Calculated properties

crystal; symmetry; case; functional; remark; result
ScAu3; P6_3/mmc, no. 194; (0001) face, slab thickness = 12.0 Å; GGA-PBE; -; "mean distance to the closest neighbouring atom 2.885 Å; film thickness measured between the outermost atomic centers 9.642 Å; minimum nearest-neighbour distance 2.844 Å"
BeZnSTe; Cm, no. 8; -; HSE06@PBE; -; theoretical minimum vertical band gap 2.655 eV
rock-salt LiCl; Fm-3m; (110) surface, 14.3 Å film; GGA-PBEsol; -; valence band maximum below the vacuum level 6.7 eV
Si4Ge3Sn; P3m1; neutral Ge-on-Si antisite (next to 1 Ge and 3 Sn), 32-atom cell; GFN1-xTB (tight binding); -; electronic density of states near the Fermi level (within about 0.4 eV) 0.127 states/eV per atom
C40 VSi2; P6422; (0001) surface, 8.5 Å film; PW91; -; electronic density of states near the Fermi level (within about 0.2 eV) 0.715 states/eV per atom
TiMoN2; P-6m2, no. 187; -; GGA-PBE; -; "elastic constant C13 132.4 GPa; elastic constant C33 713.4 GPa; elastic constant C44 202.2 GPa"
GeCrTe3; -; two-dimensional structure; GGA-PBE; -; maximum local spin moment 3.053 Bohr magnetons
Pb6SeSTe4; Cmmm, no. 65; -; GGA-PBE; doubtful: it includes the strain energy of another functional's geometry; formation energy from the elements -0.4 eV per atom
Heusler FeCo2Ge; Fm-3m; Au substituting for Co, 1 in 16; GGA-PBE; -; "lattice parameter a 5.785 Å; average distance from the dopant site to its 8 nearest neighbors 2.603 Å; relative change in volume per atom 2.517 %"
Nb4C2PS; P-6m2, no. 187; +2.4% biaxial strain in the (0001) plane; DFT-LDA; -; electronic density of states near the Fermi level (within about 0.4 eV) 0.398 states/eV per atom
Sr2TiNbO6; I4/m, no. 87; -; SCAN; -; electronic density of states near the Fermi level (within about 0.4 eV) 0.214 states/eV per atom
FeCoB2; Pmn2_1, no. 31; -; PET-OMat-S (machine-learned potential); -; bulk modulus B 276 GPa